Calculations on a monoclinic Mn$_{2}$Ag$_{2}$AsS$_{6}$(1 1 0) slab [C2/m, monoclinic] (thickness t = 10.1 Å) with PBEsol+DMFT (remark: not the ground state) yield a largest lasting moment of a d shell in the paramagnet of 3.760 μB and a largest instantaneous moment of a d shell of 3.901 μB.

Calculations on In$_{\mathrm{Si}}$ (11-fold site) in hexagonal dinickel silicide [P$\bar{6}$2m, hexagonal] (1/9 substitution) with PBEsol+DMFT yield a largest lasting moment of a d shell in the paramagnet of 0.045 μB and a largest instantaneous moment of a d shell of 0.977 μB.

Calculations on Sr3ZrFe2O9 [P-3m1] with PBEsol+DMFT yield a largest lasting moment of a d shell in the paramagnet of 3.803 μB and a largest instantaneous moment of a d shell of 3.958 μB.

Calculations on tetragonal Co$_{3}$Pt$_{4}$Ni [I4/mmm, tetragonal] with PBEsol+DMFT yield a largest lasting moment of a d shell in the paramagnet of 1.567 μB, a largest instantaneous moment of a d shell of 1.900 μB and a mass enhancement of the quasiparticles of 3.233.

Calculations on a tetragonal RhCo$_{4}$(0 0 1) slab [I4/mmm, tetragonal] (thickness t = 8.7 Å) with PBEsol+DMFT yield a largest lasting moment of a d shell in the paramagnet of 1.495 μB, a largest instantaneous moment of a d shell of 1.831 μB and a mass enhancement of the quasiparticles of 4.299.

Calculations on a trigonal Cu$_{2}$FeAlO$_{4}$(10$\bar{1}$0) slab [P$\bar{3}$m1, trigonal] (thickness t = 4.9 Å) with PBEsol+DMFT yield a largest lasting moment of a d shell in the paramagnet of 4.725 μB and a largest instantaneous moment of a d shell of 4.751 μB.

Calculations on a tin-for-indium substitution (Sn_In) (site 2 of 2) in Rh4NiZnIn2 intermetallic [P4/mmm] (12.5% Sn-doped) with PBEsol+DMFT yield a largest lasting moment of a d shell in the paramagnet of 0.774 μB and a largest instantaneous moment of a d shell of 1.148 μB.

Calculations on trigonal Co$_{4}$Pd$_{3}$Ni$_{3}$ [P3m1, trigonal] with PBEsol+DMFT yield a largest lasting moment of a d shell in the paramagnet of 1.464 μB and a largest instantaneous moment of a d shell of 1.843 μB.

With PBEsol+DMFT, we obtain for monoclinic ordered TaMo$_{0.5}$W$_{0.5}$SiC$_{3}$ [Cm, monoclinic] a largest lasting moment of a d shell in the paramagnet of 0.212 μB, a largest instantaneous moment of a d shell of 1.765 μB and a mass enhancement of the quasiparticles of 1.058.

Calculations on a neutral Rh vacancy in YRhZn4 [F-43m] (24-atom cell) with PBEsol+DMFT yield a largest lasting moment of a d shell in the paramagnet of 0.000 μB and a largest instantaneous moment of a d shell of 1.122 μB.

Calculations on a tetragonal Ba$_{2}$CaCu$_{2}$ZnO$_{6}$(1 0 1) slab [P4/mmm, tetragonal] (thickness t = 3.7 Å) with PBEsol+DMFT yield a largest lasting moment of a d shell in the paramagnet of 0.827 μB and a largest instantaneous moment of a d shell of 0.933 μB.

Calculations on a monoclinic potassium manganese trichloride(0 1 0) slab [P2$_{1}$/m, monoclinic] (thickness t = 7.8 Å) with PBEsol+DMFT (remark: not the ground state) yield a largest lasting moment of a d shell in the paramagnet of 4.873 μB and a largest instantaneous moment of a d shell of 4.885 μB.

With PBEsol+DMFT, we obtain for rhombohedral CdCrF$_{6}$ [R$\bar{3}$, rhombohedral] a largest lasting moment of a d shell in the paramagnet of 1.965 μB and a largest instantaneous moment of a d shell of 2.206 μB.

With PBEsol+DMFT, we obtain for Sb$_{\mathrm{Ni}}$ in CrB-type nickel monoboride (1/12 substitution) a largest lasting moment of a d shell in the paramagnet of 0.059 μB and a largest instantaneous moment of a d shell of 1.056 μB.

With PBEsol+DMFT, we obtain for 1T-vanadium(IV) selenide a largest lasting moment of a d shell in the paramagnet of 0.688 μB and a largest instantaneous moment of a d shell of 1.961 μB.

Calculations on a (0001) film of Pt$_{3}$Zn$_{2}$ (~11 Å slab cut parallel to {111} of the cubic parent structure, with Rh occupying the outermost Pt sites) with PBEsol+DMFT yield a largest lasting moment of a d shell in the paramagnet of 0.145 μB, a largest instantaneous moment of a d shell of 1.188 μB and a mass enhancement of the quasiparticles of 1.261.

With PBEsol+DMFT, we obtain for orthorhombic HfNb$_{2}$IrO$_{8}$ [Cmmm, orthorhombic] a largest lasting moment of a d shell in the paramagnet of 0.140 μB, a largest instantaneous moment of a d shell of 1.414 μB and a mass enhancement of the quasiparticles of 1.235.

With PBEsol+DMFT, we obtain for LuMoN3 [R3c] a largest lasting moment of a d shell in the paramagnet of 0.021 μB and a largest instantaneous moment of a d shell of 1.643 μB.

With PBEsol+DMFT, we obtain for MoNi7 [Fm-3m] a largest lasting moment of a d shell in the paramagnet of 0.436 μB and a largest instantaneous moment of a d shell of 1.801 μB.

With PBEsol+DMFT, we obtain for Mn substituting for Fe in KLaFe2O6 [P4/mmm] (1 in 8) a largest lasting moment of a d shell in the paramagnet of 4.169 μB and a largest instantaneous moment of a d shell of 4.269 μB.

With PBEsol+DMFT, we obtain for orthorhombic FeCo$_{4}$Si$_{3}$ [Cmmm, orthorhombic] a largest lasting moment of a d shell in the paramagnet of 1.260 μB, a largest instantaneous moment of a d shell of 1.988 μB and a mass enhancement of the quasiparticles of 2.357.

With PBEsol+DMFT, we obtain for a neutral O vacancy in MnC6N6H8O2 [C2/m] (46-atom cell) a largest lasting moment of a d shell in the paramagnet of 4.789 μB and a largest instantaneous moment of a d shell of 4.811 μB.

Calculations on a rhombohedral NiAgCu$_{2}$(11$\bar{2}$0) slab [R$\bar{3}$m, rhombohedral] (thickness t = 3.9 Å) with PBEsol+DMFT yield a largest lasting moment of a d shell in the paramagnet of 0.608 μB, a largest instantaneous moment of a d shell of 1.017 μB and a mass enhancement of the quasiparticles of 2.604.

Calculations on CrMo3Fe2 [Amm2] with PBEsol+DMFT yield a largest lasting moment of a d shell in the paramagnet of 1.607 μB and a largest instantaneous moment of a d shell of 2.268 μB.

Calculations on tetragonal SrFeRhAs$_{2}$ [I$\bar{4}$m2, tetragonal] with PBEsol+DMFT yield a largest lasting moment of a d shell in the paramagnet of 0.463 μB, a largest instantaneous moment of a d shell of 1.868 μB and a mass enhancement of the quasiparticles of 1.364.

Calculations on neutral Va$_{\mathrm{Si}}$ (site 2 of 3) in tetragonal Zr$_{2}$CoPt$_{3}$Si$_{4}$ [P$\bar{4}$m2, tetragonal] (40-atom supercell) with PBEsol+DMFT yield a largest lasting moment of a d shell in the paramagnet of 0.283 μB and a largest instantaneous moment of a d shell of 1.402 μB.

Calculations on tetragonal Rb$_{2}$KMnF$_{6}$ [I4/m, tetragonal] with PBEsol+DMFT yield a largest lasting moment of a d shell in the paramagnet of 3.914 μB and a largest instantaneous moment of a d shell of 3.963 μB.

Calculations on a (001) film of MnGaSn (thickness ≈ 12 Å, Ge substituted for the outermost Sn) with PBEsol+DMFT yield a largest lasting moment of a d shell in the paramagnet of 2.617 μB and a largest instantaneous moment of a d shell of 3.020 μB.

Calculations on Sn$_{\mathrm{Ti}}$ in trigonal TiMnTe$_{4}$ [P$\bar{3}$m1, trigonal] (1/4 substitution) with PBEsol+DMFT yield a largest lasting moment of a d shell in the paramagnet of 3.210 μB and a largest instantaneous moment of a d shell of 3.420 μB.

Calculations on Nb substituting for Ta (site 2 of 2) in TaZn3 [P63/mmc] (1 in 12) with PBEsol+DMFT yield a largest lasting moment of a d shell in the paramagnet of 0.104 μB and a largest instantaneous moment of a d shell of 1.766 μB.

Calculations on cubic Zr$_{6}$RhSn [Pm$\bar{3}$, cubic] with PBEsol+DMFT yield a largest lasting moment of a d shell in the paramagnet of 0.014 μB and a largest instantaneous moment of a d shell of 1.261 μB.

With PBEsol+DMFT, we obtain for tetragonal RuPb$_{2}$ [I4/mcm, tetragonal] a largest lasting moment of a d shell in the paramagnet of 0.210 μB, a largest instantaneous moment of a d shell of 1.501 μB and a mass enhancement of the quasiparticles of 1.219.